Computed values

melt-quenched amorphous InGaZnO₄ (quench rate 3 K/ps), O atom (bonded to 1 In and 2 Ga; 3.27 Å from the defect) at an O vacancy (charge 0; the missing O was bonded to 1 In, 1 Ga and 2 Zn; nearest metals Zn at 1.7 Å, Ga at 1.8 Å, Zn at 2.3 Å, In at 2.4 Å and Zn at 2.9 Å); DFT (r2SCAN) (remark: such values missed their lab check; a learned potential made the glass); oxygen-17 quadrupolar coupling C_Q 4.13 MHz; EFG tensor asymmetry 0.27